Simulation summary

Formula, Theory, Remark, "Log10 of the backward rate constant in s⁻¹ (300 °C, per site at unit coverages)"
MoO(CH3)Cl3* + H* -> MoOCl3* + CH4* on Mo (110), harmonic transition-state theory on RPBE//rev-vdW-DF2, "only an estimate, as no saddle converged; a reactant or product has no intact minimum", -3.2
Ru(CH2C(CH)CH2)(CO)3* → Ru(CO)3* + CH2C(CH)CH2* on Ru(10-11), harmonic transition-state theory on r2SCAN+rVV10//rev-vdW-DF2, "the same calculation in rev-vdW-DF2 missed its lab check on barriers; a ligand is bound by another atom than usual; only an estimate, as no saddle converged", 8.4
"breakup of surface-bound SiFI3 into surface-bound SiI3 and F fragments on (021)-oriented, Si-terminated C49 TiSi2 (crystal axes chosen so that a < c < b)", harmonic transition-state theory on r2SCAN+rVV10//rev-vdW-DF2, "the same calculation in rev-vdW-DF2 missed its lab check on barriers; the surface itself rearranges; an adsorbate has partly split; the path may rise further; only an estimate, as no saddle converged", 3.8